First-principles data

Within r2SCAN, HfTiN (Pmn2_1, orthorhombic) is found to have a states at Fermi level with spin-orbit coupling of 0.44 per eV per atom and a cohesive energy with spin-orbit coupling of 6.52 eV/atom.

Within r2SCAN, ordered Sr0.25Ca0.75Sn3 (P4/mmm, tetragonal) is found to have a states at Fermi level with spin-orbit coupling of 0.26 per eV per atom.

Rh2Ir2Pt (P-3m1) was studied in r2SCAN, where its states at Fermi level with spin-orbit coupling equals 1.49 per eV per atom and its cohesive energy with spin-orbit coupling equals 5.68 eV/atom.

Within r²SCAN+rVV10, PaOTe (P4/nmm) is found to have a states at Fermi level with spin-orbit coupling of 0.93 per eV per atom.

Within r2SCAN, TiV5W4 (P4/mmm, tetragonal) is found to have a states at Fermi level with spin-orbit coupling of 0.95 per eV per atom and a cohesive energy with spin-orbit coupling of 5.85 eV/atom.

Within r2SCAN, HfCo3B (Pm-3m, cubic) is found to have a states at Fermi level with spin-orbit coupling of 0.25 per eV per atom and a cohesive energy with spin-orbit coupling of 5.53 eV/atom.

Within r2SCAN, Mg8AuZn2 (C2/m, monoclinic) is found to have a states at Fermi level with spin-orbit coupling of 0.29 per eV per atom.

Pt5IrSe12 (C2/m, monoclinic) was studied in r²SCAN+rVV10, where its states at Fermi level with spin-orbit coupling equals 0.23 per eV per atom.

Ni9Al2Sn (P4/mmm, tetragonal) was studied in r2SCAN, where its states at Fermi level with spin-orbit coupling equals 0.59 per eV per atom.

TiTaAlC (P63mc) was studied in r2SCAN, where its states at Fermi level with spin-orbit coupling equals 0.32 per eV per atom and its cohesive energy with spin-orbit coupling equals 6.58 eV/atom.

Within r2SCAN, La2Rh3SnGe4 (P-4m2, tetragonal) is found to have a states at Fermi level with spin-orbit coupling of 0.40 per eV per atom.

Ba4Cu3Au (Pmm2, orthorhombic) was studied in r2SCAN, where its states at Fermi level with spin-orbit coupling equals 0.72 per eV per atom.

TaFe2Al5 (I4/mmm, tetragonal) was studied in r2SCAN, where its states at Fermi level with spin-orbit coupling equals 0.35 per eV per atom and its cohesive energy with spin-orbit coupling equals 4.58 eV/atom.

ScNbW4 (F-43m, cubic) was studied in r2SCAN, where its states at Fermi level with spin-orbit coupling equals 0.35 per eV per atom and its cohesive energy with spin-orbit coupling equals 6.77 eV/atom.

BaY4Au5 (P4/mmm, tetragonal) was studied in r2SCAN, where its states at Fermi level with spin-orbit coupling equals 0.58 per eV per atom.

Within r2SCAN, MgPdAuZn (F-43m) is found to have a states at Fermi level with spin-orbit coupling of 0.31 per eV per atom.